At the rev-vdW-DF2 level, the reaction RhCl(CO)2* → RhCl(CO)* + CO* on Rh(111) precovered with 6.0 NH per nm² (1.01 nm² cell) (remark: this method missed its lab check on clean surfaces' barriers; the layer rearranges into a higher form than its reference, and a lower one may exist) shows a reaction barrier measured from the adsorbed reactant of 0.40 eV, an apparent activation barrier, referenced to the gas-phase reactant of -2.74 eV and a ΔE_a,app (covered − clean), with gas-phase reference states of 0.55 eV.

At the HSE06 ΔSCF on r2SCAN geometries level, N on O's site next to interstitial Cu in alpha-quartz SiO2 [P3221] (charge 0, atom: Si with 3 O at 1.63 to 1.64 Å and 1 N at 1.66 Å, 1.7 Å from the defect) (remark: such values missed their lab check; the frozen core may make Si's shifts 10 to 20% too large) shows a Si 2p core-level shift (CLS) referenced to the ideal bulk crystal of -1.06 eV.

According to optB88-vdW//rev-vdW-DF2, the reaction Nb(CH3)3Cl2(g) + 6 SiH3Cl(g) → NbSi2(s) + 3 SiH2Cl2(g) + SiCl2(g) + 9/2 H2(g) + 3 CH4(g) (remark: this method missed its lab check, putting depositions too far uphill) has a ΔE_el for the reaction of -3.09 eV, a reaction free energy at 200 °C with each gas at 1 bar of -5.17 eV, a reaction free energy at 300 °C with each gas at 1 bar of -5.60 eV and a reaction free energy at 400 °C with each gas at 1 bar of -6.03 eV.

According to HSE06-D3//r2SCAN+rVV10, HF adsorbed on Si(111), with one CH3 on each top Si atom (coverage 0.87 per nm², intact) (remark: not checked against measurements) has an adsorption energy E_ads (negative = exothermic) of -0.13 eV.

According to r2SCAN+rVV10, the etch step (*N)2(*NH)SnF + H2O(g) → (*N)2SnF(OH)···*NH2 (H2O adding across the Sn-N back bond (to *NH); Sn in place of the reacting Si atom) on (0001) surface of β-Si3N4 terminated by NH2 (6.0 nm⁻²) and NH (6.0 nm⁻²) (1.50 nm² surface cell) (remark: this method missed its lab check on barriers) has an activation energy from the adsorbed state of 0.57 eV, a transition-state energy minus the sum of the isolated reactant energies of 0.00 eV, a reverse activation energy of 0.94 eV and a ΔE‡_overall (maximum of E_j − E_i with state j after state i) of 0.57 eV.

According to r2SCAN+rVV10//rev-vdW-DF2, atomic Cl adsorbed on Si-terminated C54-TiSi2(111) precovered with 10.3 Cl per nm² (surface cell area 1.36 nm²) (remark: the same calculation in rev-vdW-DF2 missed its lab check on clean surfaces; the surface itself rearranges; the layer rearranges into a lower form than its reference; the layer has a lower arrangement that the search missed; may include a further rebuilding of the surface) has an E_ads (negative if bound) of -3.01 eV and an adsorption energy relative to that on the clean surface (positive = destabilized) of 0.31 eV.

At the hybrid DFT (HSE06) level, a gallium vacancy defect (Vac_Ga) in InGaZnO4 [P2/m, no. 10] (Ga and Zn ordered in rows, charge 0, spin 1/2, about C1 symmetry, nucleus: Zn with 5 O at 1.95 to 2.24 Å, 2.94 Å from the atom with the most spin) (remark: the state is in doubt) shows a ⁶⁷Zn quadrupolar coupling constant C_Q of 19.3 MHz, an EFG asymmetry parameter η of 0.51, a ∫(ρ↑ − ρ↓) dV over the atom's Voronoi cell of 0.001 electrons, a N_s↑ − N_s↓ in the atom's PAW sphere of -0.002 electrons, a N_p↑ − N_p↓ in the atom's PAW sphere of -0.002 electrons and a d-projected spin magnetization within the atom's PAW sphere of 0.004 electrons.

According to r2SCAN on HSE06 geometries, F on C's site next to interstitial F in 4H-SiC [P63mc] (4H polytype, charge +1, spin 1/2, on the quasi-cubic site of C, about C1 symmetry) (remark: probably depends on the cell's size) has a net spin magnetization summed over all C sites of 0.20 electrons, a net spin magnetization summed over all F sites of 0.06 electrons and a net spin magnetization summed over all Si sites of 0.74 electrons.

According to DFT (r2SCAN), an oxygen–oxygen defect pair (O_N–O_N) in sinoite (Si2N2O) (charge state -2) (remark: the vacancy's electrons may be shared out unevenly) has a Bader charge of one O atom 3.8 Å from the defect center of -1.64 e, a Bader charge of one O atom 3.9 Å from the defect center of -1.64 e, a Bader charge of one N atom 4.0 Å from the defect center of -2.28 e, a Bader charge of one N atom 4.1 Å from the defect center of -2.31 e and a Bader charge of one Si atom 4.2 Å from the defect center of 3.12 e.

According to RPBE on rescaled rev-vdW-DF2 geometries, Cl substituting for one Co atom at a depth of 3.0 Å in Co/Si-terminated CoSi(100) (optimized geometry has Cl off its nominal site) (remark: the same calculation in rev-vdW-DF2 missed its lab check on pure metals; reference state: metastable, as a structure with a displaced host atom lies lower) has a seg. energy (ref. like site at depth 4.3 Å, negative favors this site) of -1.16 eV.

At the hybrid DFT (HSE06) level, interstitial chlorine (Cl_i) in GaAs shows a d_NN(Cl–Ga) at q = +1 of 2.25 angstrom and a d_NN(Cl–Ga) at q = -1 of 2.45 angstrom.

At the B2GP-PLYP-D3(BJ)//ωB97X-D3(BJ) level, the process e⁻ + Ta(NH2)2 → Ta(NH2) + NH2⁻ (dissociative attachment, gas phase) (remark: not checked against measurements; spin-contaminated) shows a thermodynamic threshold energy at 0 K of 3.81 eV.